Simulation summary

According to HSE12, the (10-10) surface of TaWGe [P-62m] (18.3 Å film) has a WF of 4.65 eV. At the TASK level, the (110) facet of Nb2MoZn [P4/mmm] (11.5-Å-thick slab) shows a WF of 4.33 eV. At the HSEsol level, the (100) surface of Zr2Co2Sn [P4/mbm] (10.6 Å film) shows a WF of 3.33 eV. At the PBEsol level, the (101) facet of Sc5Ru4In [P4/mmm] (6.3-Å-thick slab) shows a WF of 3.66 eV. According to rev-vdW-DF2, a (010)-oriented film of Cu2SiS3 (slab thickness of about 11 Å, indexed in the ordered cell, S atoms nearest the surface replaced with Te) has a WF of 3.82 eV. At the LDA level, the (100) facet of Zr4CoNi [I422] (12.7-Å-thick slab) shows a WF of 3.18 eV. According to LDA, the (0001) facet of Fe4CoAl2 [R-3m] (17.3-Å-thick slab) has a WF of 4.60 eV. At the HISS level, the (100) surface of MgPtPd4 [Cmmm] (7.8 Å film) shows a WF of 4.73 eV. According to TM, the (110) facet of Hf3Au5 [P4/mmm] (12.4-Å-thick slab) has a WF of 4.49 eV. According to r2SCAN, the (100) surface of MgCu5 [C2/m] (15.5 Å film) has a WF of 4.39 eV. According to PBEsol, a neutral vacant Cd site in a sheet of CdMn2Br6 (36 atoms per supercell) has a WF of 5.91 eV. According to PBEsol, the (110) facet of RhCo3 [P4/mmm] (3.6-Å-thick slab) has a WF of 4.83 eV. At the LDA level, the (001) surface of K2IrO4 [C2/m] (5.8 Å film) shows a WF of 3.01 eV. According to HSE06, the (110) facet of YCuP [I4_1md] (4.1-Å-thick slab) has a WF of 3.12 eV. At the PBEsol level, the (110) surface of TiNbCN [I41md] (4.6 Å film) shows a WF of 3.77 eV. At the LDA level, a (001)-oriented film of HfCrP (approximately 8 Å thick) shows a WF of 4.28 eV. According to r2SCAN, the (10-10) surface of Nb2RuCo3 [P63/mmc] (12.4 Å film) has a WF of 4.14 eV. According to r2SCAN, the (11-20) facet of Co3NiAl3 [R3m] (5.3-Å-thick slab) (remark: doubtful) has a WF of 4.24 eV. According to rVV10, a (100) film of Mg4Pt2Ga3 (about 14 Å thick (on the ordered crystal's own axes), with Li for the outermost Mg) has a WF of 3.23 eV. At the r2SCAN+rVV10 level, the (110) facet of Fe2Co [I4/mmm] (9.9-Å-thick slab) shows a WF of 4.96 eV. According to r2SCAN, the (100) facet of Hf2Zn [I4/mmm] (11.2-Å-thick slab) has a WF of 3.64 eV. At the LDA level, the (100) facet of LaNiSiN [P4/nmm] (9.5-Å-thick slab) shows a WF of 3.24 eV. At the r2SCAN+SOC level, the (100) facet of Rh2Pd [I4/mmm] (6.7-Å-thick slab) shows a WF of 4.64 eV. At the LDA level, the (100) facet of CaAg2Ga [Pnma] (3.9-Å-thick slab) shows a WF of 3.08 eV.